Computed values

At the DFT-r2SCAN level, a Zn atom (neighbours O at 1.87, 1.94, 1.97 and 2.03 Å; nearest metal Zn at 2.77 Å; 3.44 Å from the defect) at an O vacancy (charge +2; the missing O was bonded to 1 In and 3 Zn; nearest metals Zn at 1.9 Å, Zn at 2.1 Å, In at 2.5 Å, Zn at 2.6 Å and Zn at 3.1 Å) in a-In–Ga–Zn–O with cation ratio In:Ga:Zn = 2:1:3 (remark: such values missed their lab check; a learned potential made the glass) shows a ⁶⁷Zn NQCC (C_Q) of -16.9 MHz and an EFG tensor asymmetry of 0.33. According to DFT-HSE06, Pt replacing Si (Pt_Si) in 3C-SiC (#216) (3C polytype, charge +1, spin 1/2, about C1 symmetry, nucleus: C with 3 Si at 1.86 to 1.89 Å and 1 Pt at 2.03 Å, 2.03 Å from the atom with the most spin) has a principal ¹³C hyperfine coupling constant of smallest magnitude of 9.48 MHz, a ¹³C hyperfine principal value A_2 (intermediate in magnitude) of 10.3 MHz, a largest-magnitude principal value of the ¹³C hyperfine tensor of 77.8 MHz and a core-polarization contribution to the ¹³C isotropic hyperfine coupling constant of -25.7 MHz. According to rev-vdW-DF2, the reaction Ru(C6H6)* → Ru(cyclo[CCHCHCHCHCH])* + H* on Ru/Si-terminated CsCl-type RuSi(110) precovered with 14.4 Si per nm² (lateral cell area: 0.97 nm²) (remark: this method puts whole depositions too far uphill; the surface itself rearranges) has a reaction energy for separately adsorbed reactants and products of 0.39 eV. At the DD-r2SCAN level, a Nb–vacancy defect pair (Nb_Zr–V_O) in monoclinic ZrO₂ (minimum-energy configuration at every charge state) (remark: not checked against measurements) shows a V_rel (q = 0) of -3.2 Å^3. According to LAK on r2SCAN geometries, an O atom (bonded to 4 Ga; 2.53 Å from the defect) at an O vacancy holding one H (charge -1; as H on metal; the missing O was bonded to 1 In, 2 Ga and 1 Zn; nearest metals In at 1.6 Å, Ga at 2.0 Å, Ga at 2.1 Å, Zn at 2.7 Å and Ga at 3.5 Å) in a-In–Ga–Zn–O with cation ratio In:Ga:Zn = 2:3:1 (remark: such values missed their lab check; a learned potential made the glass; it may ionize in a larger cell; metals trap two of the electrons, and in HSE06 such forms are almost never as stable as charge +1) has a C_Q(¹⁷O) of 3.84 MHz. At the DFT-r2SCAN level, the Ru-O pair (Ru on Rh's site and interstitial O) in Rh (Fm-3m) (108-site supercell, 1.91 Å apart, sharing no host neighbours, O beside 3 Rh) shows a relaxation volume change ΔV_rel on pairing of -0.1 Å^3, a maximum host-atom displacement of 0.26 Å, a net Bader charge of ruthenium of 0.48 e, a nearest Ru–Rh separation of 2.50 Å, a displacement of Ru from the ideal lattice site of 0.29 Å and a net Bader charge of oxygen of -0.88 e. At the rev-vdW-DF2 level, an ordered monolayer of the thiol C7H8S (R-SH → RS* + ½ H2, R = benzyl) on unmodified tantalum (110) (packing density 4.35 molecules/nm², 2 per supercell) (remark: this kind of calculation missed its lab check; a packing with broken molecules is lower, so the layer may not last) shows a film thickness from the topmost atom of the uncoated substrate to the topmost atom of the monolayer, ignoring hydrogen of 6.6 Å. At the PW6B95-D3(BJ)//ωB97X-D3(BJ) level, the homogeneous gas-phase abstraction Al(CH₃CH(CH₃)O)(CH₃)₂ + O ⟶ Al(CH₃CH(CH₂)O)(CH₃)₂ + OH (remark: the same calculation in ωB97M-V missed its lab check on activation energies; the saddle lies below the separated products) shows an enthalpy of activation at 298 K (triplet pathway, from separated reactants) of -145.9 kJ/mol. According to LAK on r2SCAN geometries, an O atom (bonded to 3 Ga; 2.58 Å from the defect) at interstitial H (charge +1; as a hydroxyl; nearest metals Ga at 2.3 Å, Ga at 2.4 Å, Ga at 2.7 Å, Ga at 2.9 Å and Ga at 3.1 Å) in amorphous gallium zinc oxide with an atomic Ga:Zn ratio of 5:1 (remark: such values missed their lab check; a learned potential made the glass; the sign means little, as η is near 1) has a C_Q(¹⁷O) of -4.28 MHz. At the TASK on r2SCAN geometries level, ZnTe (F-43m) at a substitutional Br doping level of 5.6×10²⁰ cm⁻³ (Te-site dopant fraction x = 3.12%) (ordered doping with neutral centers, lattice parameters constrained to undoped r2SCAN+rVV10 values, excluding spin-orbit coupling) (remark: the same calculation in HSE06 missed its lab check) shows an increase in the optical gap ΔE_g,opt (undoped host, rigid bands, equal electron density) of 0.527 eV, a m*_opt (undoped host, rigid bands, same electron concentration) of 0.271 mₑ and an unscreened plasma energy of the undoped host in the rigid-band approximation at the same electron concentration of 1.68 eV. According to rev-vdW-DF2, N out-diffusion at the Ir(100) surface (1.7 × 10¹⁴ N atoms/cm², migration from the most favorable site 2.15–4.3 Å deep to the most favorable one no deeper than 2.15 Å) (remark: not checked against measurements; the real surface reconstructs, unlike this one; the saddle leads to a state with a displaced host atom; not the effective barrier, as the route passes a lower minimum that would trap the atom) has a transition-state energy relative to the initial state, excluding zero-point energy of 1.82 eV. According to rev-vdW-DF2//r2SCAN+rVV10, the reaction I(g) → I(surface) on initially unpassivated, dimerized germanium (100) in the buckled p(2×2) structure, after adsorbing 7.8 iodine atoms per nm² (A = 1.28 nm² per surface cell) (remark: r2SCAN+rVV10 missed its lab check on metals; a rebuilt layer, which a real surface needn't reach) has an integral reaction energy at this coverage, averaged from zero coverage of -2.27 eV. According to r2SCAN on r2SCAN+rVV10 geometries, a surface Ta atom (bonded to 3 N, and to Cl and Hf of the adsorbate; 0.1 Å above the adsorbate-free surface's top heavy atom) beside reacted HfCl4 (split into Cl2Hf (on Ta) and 2 × Cl (on Ta)) on bare θ-TaN(0001), ending in Ta (coverage = 1.12/nm2) (remark: the surface is metastable, as it has a lower form; other products may be lower) has a Ta Bader charge (ground state) of 0.90 e and a Q_Bader of Ta (final state, incl. core-hole charge) of 0.24 e. According to PBEsol on HSE06 geometries, interstitial H (charge +1; 8.1 Å into the Si0.5Ge0.5 from the Si0.5Ge0.5/SiO2 interface at the channel's lower face; nearest its centre are H at 0.0 Å, Si at 1.6 Å and Ge at 1.7 Å) in a stack of HfO₂/SiO₂/Si₀.₅Ge₀.₅(001) (channel strained to Si) (remark: atoms' shifts narrowly missed their lab check; one small model of the interface; the alloy is an ordered stand-in; includes a wider rearrangement of the stack; atoms move off their sites) has an initial-state contribution to the defect-induced Si 2p binding-energy shift of an atom 3.3 Å from the defect's center of 0.35 eV, a mean initial-state Ge 2p core-level shift (CLS) in binding energy due to the defect for 2 atoms at 3.9 Å from its centre of 0.22 eV, an initial-state contribution to the defect-induced Si 2p binding-energy shift of an atom 3.9 Å from the defect's center of 0.22 eV, a mean initial-state Ge 2p core-level shift (CLS) in binding energy due to the defect for 2 atoms at 4.0 Å from its centre of 0.23 eV, an initial-state contribution to the defect-induced Si 2p binding-energy shift of an atom 4.0 Å from the defect's center of 0.18 eV and an initial-state contribution to the defect-induced Ge 2p binding-energy shift of an atom 4.1 Å from the defect's center of 0.22 eV. According to DFT-HSE06, interstitial H near the interface of pseudomorphic Ge on Si(001) (5.8 Å into the Ge from interface 1, bonded to 2 Ge at charge +1, bonded to 1 Ge at charge -1) (remark: one site in one model; a charge may be bound only by the small cell) has a total spin moment in charge state 0 of 1 μB, a shortest bond distance from the H atom, to a neighbouring Ge, charge state 0 of 1.652 Å, an IAO charge of the H atom, charge state 0 of -0.08 e and a Hirshfeld spin on the main spin-bearing atom, Ge, q = 0 of 0.12 μB. At the DFT-r2SCAN level, a P–vacancy defect pair (P_Ge–V_Ge) in alpha-quartz GeO₂ (charge -1, C1 symmetry, local vibrational mode: the 5th highest of 6 found about its light atoms, in a phonon gap) (remark: further local modes may be missing; may lie within the host's longitudinal optical band) shows a fractional contribution to the kinetic energy of the mode from one oxygen atom located 1.60 Å from the defect phosphorus of 0.37, a fractional contribution to the kinetic energy of the mode from one oxygen atom located 1.59 Å from the defect phosphorus of 0.17, a fractional contribution of the defect's phosphorus atom to the kinetic energy of the mode of 0.14, a fractional contribution to the kinetic energy of the mode from one oxygen atom located 1.46 Å from the defect phosphorus of 0.11, a fraction of the mode's kinetic energy on a nearby Ge atom of 0.04 and a fractional contribution to the kinetic energy of the mode from one oxygen atom located 1.56 Å from the defect phosphorus of 0.04.